Simulation summary

- amorphous SiO$_{2}$ slab carrying 4.1 F atoms per nm² of surface, etch step (*O)2SiF2 + CF3(g) → (*O)SiF2• + *OCF3 (CF3• breaking the Si-O back bond, from the O side), initial-state bond distances from one Si at the site: 1.56 and 1.58 Å to F, 1.60 and 1.61 Å to O, with the 1.61 Å bond breaking, surface cell of 1.45 nm²: HSE06-D3(BJ)//r2SCAN+rVV10 (remark: not checked against measurements; one patch of a glass that a learned potential made; one site of one small amorphous model; the surface is metastable, as it has a lower form) initial-state adsorption energy E$_{ad}$ (negative for binding) -0.21 eV, energy change on forming the product from the separated reactants 1.78 eV, energy of reaction from isolated reactants to product at the most favorable site sampled 1.40 eV
- PtSSe (Se/Pt/S, bottom to top) atop monolayer PtSe$_{2}$, AbC AcB stacking, stacking written from the bottom layer up, anion sites capitalized, lattice mismatch fully accommodated by strain: r2SCAN+rVV10 (remark: not checked against measurements) interlayer separation measured between the facing planes of atoms 3.040 Å, potential step ΔV (upper minus lower vacuum) -629.7 mV, wavenumber of the rigid-layer shear mode 16.4 cm-1, interlayer breathing frequency ω$_{LB}$ in the rigid-layer model 25.2 cm-1, net electron gain of the top layer from the bottom layer -3.26 ×10¹² cm⁻²
- aqueous-phase reaction Si(C$_{6}$H$_{5}$)(OH)$_{2}$-OSiH$_{3}$ + HF breaking the Si-O bond (cluster model of a low-k film or silane monolayer), extra explicit waters: 3, etchant: 1 M, mechanism: associative: LC-ωPBE-D3(BJ)/SMD//B3LYP-D4 (remark: this method missed its lab check; the change with temperature is unreliable) log₁₀(k$_{TST}$/s⁻¹) per bond (80 °C, [etchant] = 1 M) 3.2
- HZO (space group Pc, #7), silver at the hafnium position, polar orthorhombic phase, Hf and Zr in alternate (001) planes, charge +1, spin 1, about C1 symmetry, nucleus: O with 2 Hf at 2.09 to 2.13 Å, 1 O at 2.19 Å and 1 Zr at 2.20 Å, 6.3 Å from the atom with the most spin: DFT-HSE06 (remark: a lower, rearranged state exists) oxygen-17 hyperfine interaction tensor eigenvalue closest to zero 1.14 MHz, intermediate-magnitude principal value of the ¹⁷O hyperfine tensor 1.47 MHz, principal component of A(¹⁷O) with the largest absolute value -86.1 MHz, core contribution to the ¹⁷O Fermi contact term 25.1 MHz
- amorphous InGaZnO_x (In/Ga/Zn molar ratio 2/1/3), O atom (bonded to 2 Ga and 2 Zn; 3.49 Å from the defect) at interstitial H (charge -1; as a hydroxyl; nearest metals Zn at 2.5 Å, Zn at 2.6 Å, Zn at 2.6 Å, Ga at 2.7 Å and In at 2.7 Å): HSE06 on r2SCAN geometries (remark: such values missed their lab check; a learned potential made the glass; it may ionize in a larger cell; metals trap two of the electrons, and in HSE06 such forms are almost never as stable as charge +1) ¹⁷O quadrupolar coupling constant C_Q -1.29 MHz
- SiH$_{2}$I$_{2}$* dissociation to SiHI$_{2}$* + H* on the (111) face of Si-terminated NiSi$_{2}$ carrying 5.2 CH$_{2}$CHCH$_{2}$ per nm², supercell area of 1.15 nm²: harmonic transition-state theory on RPBE//rev-vdW-DF2 (remark: the layer has a lower arrangement that the search missed; the surface itself rearranges; the search may have missed a lower arrangement of the layer; the barrier may be too low, as DFT didn't follow the whole path) base-10 logarithm of the reaction probability per incident gas molecule at 300 °C, if not blocked by the layer -19.8
- Ag/o-Hf$_{0.5}$Zr$_{0.5}$O$_{2}$/Ag stack in short circuit ((001)-oriented Pca2_1 film, (111)-oriented metal), 8 cation layers thick, ordered alloy, fcc Ag strained to match the film, abrupt interfaces, single domain, polarization relative to cubic fluorite: TASK on r2SCAN+rVV10 geometries (remark: the same calculation in r2SCAN+rVV10 missed its lab check; includes any change in the interface's bonding) change in electron barrier height on polarisation reversal (pointing away from the electrode minus towards it) -0.62 eV
- zinc-blende gallium phosphide, chromium interstitial, minimum-energy geometry along the jump path: DFT-r2SCAN (remark: not checked against measurements) elastic dipole P at charge +1, Fermi level at the valence band maximum, with P$_{ij}$ = P δ$_{ij}$ (positive for expansion of the host) 6.8 eV
- amorphous In-Ga oxide (In:Ga = 1:5), O atom (bonded to 1 In and 2 Ga at 1.81 to 2.22 Å), defect-free, quenched sample 6: HSE06 on r2SCAN geometries (remark: such values missed their lab check; a learned potential made the glass) ¹⁷O quadrupolar coupling constant C_Q 5.39 MHz
- wurtzite gallium nitride, calcium at the gallium position neighboring magnesium at the gallium position, charge -1, spin 1/2, about Cs symmetry, nucleus: Ga with 4 N at 1.90 to 1.97 Å, 3.43 Å from the atom with the most spin, mean of 2 alike: DD-PBE0 on HSE06 geometries (remark: the isotropic part lacks core polarization) ⁶⁹Ga isotropic hyperfine coupling -3.65 MHz, ⁶⁹Ga anisotropic hyperfine parameter b (A∥ = a + 2b) 0.42 MHz
- amorphous Si$_{3}$N$_{4}$ with 4.3 NH$_{2}$/nm² and 4.3 NH/nm², band of the N-H stretch of NH bonded to two Si (one mode per cell) at the reacting site before the step N-H* + SiMe3(NMe2) → N-SiMe3* + HNMe2, 1.2 nm² surface cell: DFT-PBEsol (remark: not checked against measurements; one small patch, and a learned potential made the glass) IR intensity per cell with the field normal to the surface 1.5 km/mol
- zinc-blende ZnSe, aluminum at the zinc position neighboring lithium at the zinc position, charge 0, Cs symmetry, atom: the defect's Al, with 4 Se as neighbours: DFT-r2SCAN highest local vibrational mode (LVM) frequency with only this atom allowed to move 341 cm-1, ν̃_E (intermediate-stiffness axis, all other atoms fixed) 318 cm-1, Einstein wavenumber along the softest principal axis (all other atoms fixed) 315 cm-1
- beta-Ga2O3 (space group C2/m), Fe on Ga's site, charge -1, spin 2, on the Ga site with 6 O at a mean 2.00 Å, about Cs symmetry, nucleus: Ga with 6 O at 1.95 to 2.10 Å, 3.11 Å from the atom with the most spin, mean of 2 alike: DFT-HSE06 (remark: the isotropic part lacks core polarization) principal value of A(⁶⁹Ga) closest to zero 2.17 MHz, middle principal value of A(⁶⁹Ga) by magnitude 2.31 MHz, principal value of A(⁶⁹Ga) with the greatest magnitude 4.03 MHz
- diamond cubic Si (space group Fd-3m), Al on Si's site next to Au on Si's site, charge 0, spin 1, about C3v symmetry, nucleus: Al with 3 Si at 2.43 Å and 1 Au at 2.56 Å, part of the defect, 2.56 Å from the atom with the most spin: DFT-HSE06 (remark: the ground state is unsure; the isotropic part lacks core polarization) a$_{iso}$(²⁷Al) -11.3 MHz, ²⁷Al anisotropic hyperfine constant b (A∥ = a + 2b) -0.37 MHz
- F at a subsurface interstitial site of Mo(100), 8 F adatoms per cell (10.1 nm⁻²), the most weakly bound one moved to its preferred subsurface site no deeper than 2.15 Å while the rest remain adsorbed: rev-vdW-DF2 (remark: this method missed its lab check on pure metals) energy relative to adsorbed F 4.36 eV
- aqueous [Y(C6H6O7)(H2O)5]⁺, square antiprismatic, singlet, ligand bound by 1 alcohol OH and 2 carboxyl O, protonated at carboxyl O and coordinated alcohol O; ligand, in any protonation state: citrate: ωB97M-V/SMD//B3LYP-D4 with 12 explicit outer waters total IAO charge on the outer water molecules 0.47 e
- rhodium (space group Fm-3m, #225), randomly placed Sn atoms on Rh sites, c = 2.9/100 per lattice site, no phonons, direction-averaged: LDA + Kubo-Greenwood on PBEsol geometries ρ$_{res}$ 10.3 μΩ·cm, ρ$_{res}$/c (c = defect concentration) 3.6 μΩ cm per % of sites
- glassy In$_{2}$O$_{3}$, O atom (neighbours In at 2.06 Å (which has 5 O), In at 2.12 Å (6 O), In at 2.15 Å (6 O); 3.86 Å from the defect) at an O vacancy (charge +2; the missing O was bonded to 4 In; nearest metals In at 2.1 Å, In at 2.1 Å, In at 2.6 Å, In at 3.0 Å and In at 3.5 Å): LAK on r2SCAN geometries (remark: such values missed their lab check; a learned potential made the glass) ¹⁷O quadrupolar coupling constant C_Q 4.35 MHz, EFG tensor asymmetry 0.59
- Al(N(CH3)2)(acac) adsorbed on Al-terminated Ni2Al3(10-11), acac: acetylacetonate: RPBE//rev-vdW-DF2 (remark: the same calculation in rev-vdW-DF2 missed its lab check) formation energy relative to Al(s), CH$_{4}$(g), H$_{2}$O(g), NH$_{3}$(g) and H$_{2}$(g) 5.95 eV
- amorphous gallium-zinc oxide (5:1 Ga:Zn), O atom (bonded to 3 Ga; 3.53 Å from the defect) at interstitial H (charge -1; as H on metal; nearest metals Ga at 1.6 Å, Ga at 1.6 Å, Ga at 2.9 Å, Ga at 3.0 Å and Ga at 3.3 Å): DFT-r2SCAN (remark: not checked against measurements; a learned potential made the glass; usually not the lowest form at this charge; without the cell's charged background, about 0.2 eV higher per unit of positive charge; with the core hole its sign may differ) initial-state contribution to the O 1s binding energy shift from the average over O atoms in the defect-free film 0.35 eV, O 1s BE shift (initial state only, same atom, defective minus pristine) -0.45 eV
- reaction Ru(Me-amd)2(CO)2* → Ru(CH3NC(CH3)NCH2)(Me-amd)(CO)2* + H* on Ru(0001) precovered with 5.0 CH3 per nm², 1.59 nm² cell, Me-amd: N,N'-dimethylacetamidinate: RPBE//rev-vdW-DF2 (remark: the reactant is unbound in this method, so this means little) forward activation barrier from the adsorbed reactant 0.54 eV
- TiAl (space group P4/mmm), free-standing 2.95 nm thick (110) film, indices of the four-atom cell, 21 atomic layers, both faces Al-terminated: DFT-r2SCAN (remark: not checked against measurements; magnetic here, unlike the bulk, perhaps spuriously) excess energy with respect to bulk at 0 K with metallic aluminum as the reference for surplus atoms 0.089 eV atom⁻¹, 0 K surface excess energy per nominal area with a metallic Al reservoir for off-stoichiometric atoms 1.32 J/m²
- reaction Cu(acac)* → Cu(CH3C(O)CHC(CH2)O)* + H* on Al/Cu-terminated η2-CuAl(001) (axes b < c < a), acac: acetylacetonate: r2SCAN+rVV10//rev-vdW-DF2 (remark: this method puts whole depositions too far uphill) reaction energy E$_{rxn}$, non-interacting separate adsorbates -0.32 eV
- MeCp adsorbed on Al-terminated D023-ZrAl3(110): rev-vdW-DF2 (remark: this method missed its lab check) energy of formation from CH$_{4}$(g) and H$_{2}$(g) 5.29 eV